Task: estimate the PBEsol result for CrRh5 (Cmmm).
Answer: density of states within about 0.2 eV of the Fermi energy 0.957 states/eV per atom, electron spin polarization in an energy window around EF 22.23 %, polycrystalline shear modulus in the Voigt-Reuss-Hill approximation 173.0 GPa, E_VRH 430.9 GPa, maximum site-projected spin moment 1.266 Bohr magnetons and isotropic Poisson ratio (VRH) 0.245

Task: estimate the AM05 result for WNbCN (Pmma) (in the unit cell of TaNbCN).
Answer: density of states within about 0.2 eV of the Fermi energy 0.294 states/eV per atom

Task: estimate the r2SCAN result for Si2Te3 (R-3m).
Answer: density of states within about 0.2 eV of the Fermi energy 0.440 states/eV per atom

Task: estimate the AM05 result for Ti2SiC (P4/mmm) (-1% uniaxial strain parallel to [100]).
Answer: density of states within about 0.2 eV of the Fermi energy 0.220 states/eV per atom and average band velocity magnitude at EF 3.372 10⁵ m/s

Task: estimate the vdW-DF3-opt2 result for MgSn (Pm-3m) (on the lattice of InSn).
Answer: density of states within about 0.2 eV of the Fermi energy 0.516 states/eV per atom

Task: estimate the TM result for InTe-II (biaxial ε∥ = +2.4%, (111) plane).
Answer: density of states within about 0.2 eV of the Fermi energy 0.477 states/eV per atom, average band velocity magnitude at EF 9.397 10⁵ m/s and mean biaxial stress (tension positive) 1.048 GPa

Task: estimate the TASK result for YNi2B2C (I4/mmm) (-2.4% biaxial strain in the (100) plane).
Answer: density of states within about 0.2 eV of the Fermi energy 0.401 states/eV per atom

Q: What does PBEsol give for Mo3Co (Pm-3n)?
A: The density of states within about 0.2 eV of the Fermi energy is 1.175 states/eV per atom, the electron spin polarization in an energy window around EF is -25.65 %, the polycrystalline shear modulus in the Voigt-Reuss-Hill approximation is 120.6 GPa, the E_VRH is 314.8 GPa, the second-order elastic constant C11 is 508.1 GPa and the second-order elastic constant C12 is 150.3 GPa.

Task: estimate the LDA (VWN) result for Sc2PtAg (P4/mmm) (remark: doubtful).
Answer: density of states within about 0.2 eV of the Fermi energy 0.765 states/eV per atom

Q: What does BEEF-vdW give for V2Ru3Zn (P4/mmm) (-1.6% uniaxial strain parallel to [001])?
A: The density of states within about 0.2 eV of the Fermi energy is 0.744 states/eV per atom.

Q: What does LDA give for SrIrAl4Si2 (P4/mmm)?
A: The density of states within about 0.2 eV of the Fermi energy is 0.227 states/eV per atom.

Q: What does HSE06 give for CaAuInGa (C2/m) (P = 4.5 GPa)?
A: The density of states within about 0.2 eV of the Fermi energy is 0.235 states/eV per atom.